Relaxed structures from a DFT study of SiH2Cl adsorbed on Si-terminated Mo3Si(110) precovered with 5.9 I per nm²

They can include metastable forms and reference structures, such as a clean host or a free molecule. Learned potentials proposed many of the starting structures, and made any amorphous part.

A slab (ClH2I8Mo48Si25), relaxed in rev-vdW-DF2 with the first 32 atoms held:
84
Lattice="11.9807 0 0 -3.9936 11.2955 0 0 0 22.5" pbc="T T F"
Si 5.99 0 6
Si 9.984 1.412 6
Si 1.997 2.824 6
Si 5.99 4.236 6
Si -1.997 5.648 6
Si 1.997 7.06 6
Si 5.99 8.472 6
Si -1.997 9.884 6
Mo 0.499 0.706 6.865
Mo 3.494 0.706 6.865
Mo -0.499 3.53 6.865
Mo 8.486 3.53 6.865
Mo 4.493 6.354 6.865
Mo 7.488 6.354 6.865
Mo 0.499 9.178 6.865
Mo 3.494 9.178 6.865
Mo 7.987 0.706 7.729
Mo 5.99 2.118 7.729
Mo 3.994 3.53 7.729
Mo 1.997 4.942 7.729
Mo 0 6.354 7.729
Mo -1.997 7.766 7.729
Mo 7.987 9.178 7.729
Mo 5.99 10.589 7.729
Mo 1.498 2.118 8.594
Mo 10.483 2.118 8.594
Mo 6.489 4.942 8.594
Mo 9.485 4.942 8.594
Mo 2.496 7.766 8.594
Mo 5.491 7.766 8.594
Mo -1.498 10.589 8.594
Mo 1.498 10.589 8.594
Si 3.992 1.408 9.429
Si 0.001 4.245 9.431
Si 3.98 5.636 9.44
Si 7.983 7.067 9.442
Si -0.005 8.486 9.444
Si 3.995 9.881 9.433
Si 7.99 11.284 9.429
Si 7.976 2.812 9.451
Mo 9.421 0.635 10.303
Mo 6.537 0.774 10.344
Mo 5.441 3.472 10.305
Mo 1.431 6.283 10.315
Mo -1.456 6.45 10.313
Mo -2.571 9.084 10.346
Mo 6.567 9.252 10.338
Mo 2.549 3.598 10.36
Mo 1.994 0.692 11.118
Mo -0.011 2.108 11.096
Mo 9.982 3.526 11.107
Mo 7.991 4.944 11.125
Mo 5.986 6.346 11.14
Mo 3.982 7.76 11.084
Mo 0.013 10.599 11.142
Mo 1.999 9.196 11.152
Mo 4.43 1.987 12.097
Mo 7.602 2.236 12.143
Mo 0.372 4.79 12.08
Mo 3.63 5.101 12.145
Mo -0.369 7.917 12.121
Mo 4.361 10.477 12.067
Mo 7.65 10.77 12.128
Mo 8.319 7.547 12.239
Si 9.935 1.381 12.692
Si 1.936 2.885 12.722
Si 5.935 4.186 12.71
Si -1.991 5.678 12.681
Si 1.964 7.047 12.68
Si 5.99 8.479 12.671
Si -2.025 9.838 12.698
Si 6.04 0.065 12.861
H 4.56 1.892 13.952
Si 3.027 1.84 14.461
I 4.678 9.416 14.685
H 2.692 0.426 14.757
I 11.43 0.568 14.806
I 7.28 3.363 14.821
I -0.703 4.733 14.796
I 3.125 5.993 14.823
I -0.721 8.68 14.796
I 7.921 7.246 14.98
I 1.852 11.163 15.529
Cl 3.273 2.775 16.296

A slab (ClH2I8Mo48Si25), relaxed in rev-vdW-DF2 with the first 32 atoms held:
84
Lattice="11.9807 0 0 -3.9936 11.2955 0 0 0 22.5" pbc="T T F"
Si 5.99 0 6
Si 9.984 1.412 6
Si 1.997 2.824 6
Si 5.99 4.236 6
Si -1.997 5.648 6
Si 1.997 7.06 6
Si 5.99 8.472 6
Si -1.997 9.884 6
Mo 0.499 0.706 6.865
Mo 3.494 0.706 6.865
Mo -0.499 3.53 6.865
Mo 8.486 3.53 6.865
Mo 4.493 6.354 6.865
Mo 7.488 6.354 6.865
Mo 0.499 9.178 6.865
Mo 3.494 9.178 6.865
Mo 7.987 0.706 7.729
Mo 5.99 2.118 7.729
Mo 3.994 3.53 7.729
Mo 1.997 4.942 7.729
Mo 0 6.354 7.729
Mo -1.997 7.766 7.729
Mo 7.987 9.178 7.729
Mo 5.99 10.589 7.729
Mo 1.498 2.118 8.594
Mo 10.483 2.118 8.594
Mo 6.489 4.942 8.594
Mo 9.485 4.942 8.594
Mo 2.496 7.766 8.594
Mo 5.491 7.766 8.594
Mo -1.498 10.589 8.594
Mo 1.498 10.589 8.594
Si 3.994 1.417 9.425
Si 7.981 2.824 9.432
Si -0.01 4.236 9.444
Si 3.984 5.649 9.433
Si 7.994 7.057 9.427
Si -0.005 8.472 9.437
Si -3.99 11.292 9.437
Si 4.008 9.916 9.464
Mo 6.536 0.787 10.322
Mo 5.418 3.45 10.314
Mo 2.539 3.62 10.314
Mo 1.425 6.28 10.319
Mo -1.431 6.451 10.338
Mo -2.542 9.07 10.329
Mo 6.532 9.26 10.312
Mo 9.45 0.654 10.396
Mo 1.998 0.72 11.084
Mo -0.009 2.114 11.147
Mo 9.981 3.516 11.124
Mo 7.991 4.941 11.108
Mo 5.988 6.358 11.109
Mo 4.001 7.773 11.116
Mo 1.997 9.167 11.122
Mo 0.006 10.59 11.128
Mo 4.365 1.942 12.121
Mo 7.604 2.274 12.075
Mo 0.409 4.764 12.112
Mo 3.612 5.097 12.102
Mo 8.363 7.548 12.111
Mo 7.555 10.732 12.068
Mo -0.344 7.967 12.237
Mo 4.411 10.444 12.162
Si -1.974 9.869 12.634
Si 5.975 0.059 12.687
Si 2.009 2.862 12.687
Si 5.925 4.226 12.662
Si -1.984 5.692 12.68
Si 1.981 7.037 12.684
Si 5.997 8.541 12.71
Si 9.957 1.377 12.92
I -3.157 10.642 14.703
I 3.474 2.063 14.845
I 7.134 3.352 14.784
I -0.687 4.754 14.784
I 3.236 6.083 14.817
I 7.206 7.366 14.778
I 3.164 10.489 14.811
I -0.152 8.363 14.983
Si 10.366 1.624 15.319
H -0.189 1.955 15.599
H 9.483 2.574 16.045
Cl 6.074 11.171 16.485

A slab (ClH2I8Mo48Si25), relaxed in rev-vdW-DF2 with the first 32 atoms held:
84
Lattice="11.9807 0 0 -3.9936 11.2955 0 0 0 22.5" pbc="T T F"
Si 5.99 0 6
Si 9.984 1.412 6
Si 1.997 2.824 6
Si 5.99 4.236 6
Si -1.997 5.648 6
Si 1.997 7.06 6
Si 5.99 8.472 6
Si -1.997 9.884 6
Mo 0.499 0.706 6.865
Mo 3.494 0.706 6.865
Mo -0.499 3.53 6.865
Mo 8.486 3.53 6.865
Mo 4.493 6.354 6.865
Mo 7.488 6.354 6.865
Mo 0.499 9.178 6.865
Mo 3.494 9.178 6.865
Mo 7.987 0.706 7.729
Mo 5.99 2.118 7.729
Mo 3.994 3.53 7.729
Mo 1.997 4.942 7.729
Mo 0 6.354 7.729
Mo -1.997 7.766 7.729
Mo 7.987 9.178 7.729
Mo 5.99 10.589 7.729
Mo 1.498 2.118 8.594
Mo 10.483 2.118 8.594
Mo 6.489 4.942 8.594
Mo 9.485 4.942 8.594
Mo 2.496 7.766 8.594
Mo 5.491 7.766 8.594
Mo -1.498 10.589 8.594
Mo 1.498 10.589 8.594
Si 7.997 2.823 9.43
Si 0.008 4.242 9.427
Si 3.977 5.636 9.441
Si 7.973 7.061 9.445
Si -0.01 8.473 9.433
Si 3.999 9.886 9.431
Si 7.979 11.291 9.434
Si 4.001 1.423 9.453
Mo 9.441 0.607 10.331
Mo 6.525 0.797 10.303
Mo 5.456 3.476 10.342
Mo 1.431 6.279 10.319
Mo -1.454 6.445 10.31
Mo -2.568 9.103 10.321
Mo 6.553 9.278 10.349
Mo 2.55 3.58 10.368
Mo 1.993 0.687 11.126
Mo -0.006 2.106 11.118
Mo 9.99 3.548 11.083
Mo 5.98 6.339 11.131
Mo 3.996 7.77 11.108
Mo 1.995 9.182 11.112
Mo 0.004 10.592 11.123
Mo 7.975 4.937 11.15
Mo 7.56 2.292 12.055
Mo 0.363 4.778 12.105
Mo 3.63 5.096 12.091
Mo 8.388 7.589 12.117
Mo -0.386 7.918 12.11
Mo 4.375 10.391 12.117
Mo 4.462 2.025 12.191
Mo 7.656 10.815 12.237
Si 6.006 0.068 12.688
Si 9.987 1.397 12.663
Si 1.94 2.875 12.736
Si -1.98 5.698 12.691
Si 1.934 7.06 12.674
Si 5.992 8.513 12.687
Si -2.009 9.845 12.686
Si 5.947 4.184 12.879
H 4.536 2.024 14.08
Si 2.976 1.785 14.491
H 2.913 0.329 14.742
I 8.688 2.334 14.666
I -0.5 4.847 14.834
I 3.208 6.179 14.754
I 7.386 7.717 14.778
I -0.73 8.786 14.842
I 3.234 10.245 14.791
I 11.861 0.086 14.979
I 6.126 4.35 15.551
Cl 2.896 2.699 16.346

A slab (ClH2I8Mo48Si25), relaxed in rev-vdW-DF2 with the first 32 atoms held:
84
Lattice="11.9807 0 0 -3.9936 11.2955 0 0 0 22.5" pbc="T T F"
Si 5.99 0 6
Si 9.984 1.412 6
Si 1.997 2.824 6
Si 5.99 4.236 6
Si -1.997 5.648 6
Si 1.997 7.06 6
Si 5.99 8.472 6
Si -1.997 9.884 6
Mo 0.499 0.706 6.865
Mo 3.494 0.706 6.865
Mo -0.499 3.53 6.865
Mo 8.486 3.53 6.865
Mo 4.493 6.354 6.865
Mo 7.488 6.354 6.865
Mo 0.499 9.178 6.865
Mo 3.494 9.178 6.865
Mo 7.987 0.706 7.729
Mo 5.99 2.118 7.729
Mo 3.994 3.53 7.729
Mo 1.997 4.942 7.729
Mo 0 6.354 7.729
Mo -1.997 7.766 7.729
Mo 7.987 9.178 7.729
Mo 5.99 10.589 7.729
Mo 1.498 2.118 8.594
Mo 10.483 2.118 8.594
Mo 6.489 4.942 8.594
Mo 9.485 4.942 8.594
Mo 2.496 7.766 8.594
Mo 5.491 7.766 8.594
Mo -1.498 10.589 8.594
Mo 1.498 10.589 8.594
Si 3.989 1.42 9.432
Si 7.973 2.832 9.425
Si 0 4.225 9.433
Si 7.993 7.055 9.427
Si -0.003 8.468 9.429
Si 4.005 9.902 9.444
Si 7.977 11.272 9.445
Si 3.995 5.637 9.454
Mo 9.451 0.642 10.334
Mo 6.546 0.801 10.319
Mo 5.396 3.451 10.342
Mo 1.456 6.271 10.301
Mo -1.415 6.424 10.329
Mo -2.549 9.089 10.323
Mo 6.522 9.231 10.346
Mo 2.549 3.617 10.377
Mo 1.989 0.685 11.095
Mo -0.02 2.102 11.108
Mo 9.981 3.513 11.133
Mo 7.987 4.944 11.087
Mo 2.013 9.192 11.079
Mo 0.009 10.592 11.131
Mo 5.986 6.363 11.16
Mo 4.007 7.772 11.156
Mo 7.64 2.289 12.066
Mo 0.415 4.851 12.138
Mo 8.354 7.586 12.074
Mo -0.377 7.961 12.107
Mo 4.456 10.467 12.105
Mo 7.547 10.708 12.108
Mo 4.349 1.879 12.192
Mo 3.561 5.113 12.243
Si 1.971 7.097 12.648
Si 6.029 0.027 12.671
Si 1.968 2.718 12.691
Si 5.941 4.228 12.666
Si -1.945 5.637 12.672
Si -2.002 9.835 12.683
Si 9.999 1.396 12.838
Si 6.014 8.501 12.872
H 0.418 5.066 14.032
Si 1.513 3.989 14.528
I 7.21 3.335 14.721
Cl 3.338 5.116 14.821
I 8.909 6.705 14.761
I 0.624 7.948 14.835
I -3.284 10.642 14.788
I 3.394 10.638 14.784
I 3.991 1.484 14.95
I 10.499 2.15 15.331
I 5.596 7.884 15.388
H 1.055 3.78 15.924

A slab (ClH2I8Mo48Si25), relaxed in rev-vdW-DF2 with the first 32 atoms held:
84
Lattice="11.9807 0 0 -3.9936 11.2955 0 0 0 22.5" pbc="T T F"
Si 5.99 0 6
Si 9.984 1.412 6
Si 1.997 2.824 6
Si 5.99 4.236 6
Si -1.997 5.648 6
Si 1.997 7.06 6
Si 5.99 8.472 6
Si -1.997 9.884 6
Mo 0.499 0.706 6.865
Mo 3.494 0.706 6.865
Mo -0.499 3.53 6.865
Mo 8.486 3.53 6.865
Mo 4.493 6.354 6.865
Mo 7.488 6.354 6.865
Mo 0.499 9.178 6.865
Mo 3.494 9.178 6.865
Mo 7.987 0.706 7.729
Mo 5.99 2.118 7.729
Mo 3.994 3.53 7.729
Mo 1.997 4.942 7.729
Mo 0 6.354 7.729
Mo -1.997 7.766 7.729
Mo 7.987 9.178 7.729
Mo 5.99 10.589 7.729
Mo 1.498 2.118 8.594
Mo 10.483 2.118 8.594
Mo 6.489 4.942 8.594
Mo 9.485 4.942 8.594
Mo 2.496 7.766 8.594
Mo 5.491 7.766 8.594
Mo -1.498 10.589 8.594
Mo 1.498 10.589 8.594
Si 3.993 1.408 9.445
Si 7.982 2.82 9.428
Si 0.008 4.246 9.449
Si 7.981 7.059 9.446
Si -0.005 8.475 9.431
Si 3.991 9.879 9.44
Si 4.014 5.662 9.457
Si 7.986 11.285 9.451
Mo 9.445 0.606 10.313
Mo 6.533 0.803 10.312
Mo 5.411 3.451 10.304
Mo 2.549 3.566 10.275
Mo 1.463 6.284 10.334
Mo -1.433 6.437 10.316
Mo -2.565 9.124 10.329
Mo 6.557 9.257 10.337
Mo -0.017 2.096 11.128
Mo 9.983 3.527 11.096
Mo 7.995 4.941 11.116
Mo 3.968 7.779 11.146
Mo 1.991 9.167 11.119
Mo 0.021 10.62 11.118
Mo 1.996 0.716 11.167
Mo 6.009 6.368 11.196
Mo 7.606 2.303 12.089
Mo 0.387 4.817 12.108
Mo 3.558 5.06 12.122
Mo 8.415 7.649 12.106
Mo -0.345 7.936 12.062
Mo 4.405 10.422 12.095
Mo 4.378 1.959 12.276
Mo 7.599 10.764 12.295
Si 6.018 0.045 12.677
Si 9.971 1.379 12.689
Si 2.035 2.883 12.699
Si 5.95 4.089 12.653
Si -1.927 5.65 12.676
Si 6.074 8.575 12.693
Si -2.031 9.893 12.7
Si 1.896 6.969 12.875
Si 4.918 6.316 13.702
H 3.53 5.12 13.888
H 4.649 7.479 14.596
I 8.735 2.536 14.739
I -0.526 9.263 14.667
I 0.646 3.589 14.769
I 8.933 6.678 14.786
I 3.393 10.431 14.751
I 4.279 1.804 15.034
I 7.674 10.846 15.081
Cl 5.941 5.11 15.194
I 2.003 7.031 15.556
